Calculated properties

r2SCAN+rVV10 run on WVS2Te2 (P3m1) finished: DOS within ~0.2 eV of EF = 0.155 states/eV per atom, DOS spin polarization near EF = -42.59 %, max. atomic spin moment ms = 0.952 μB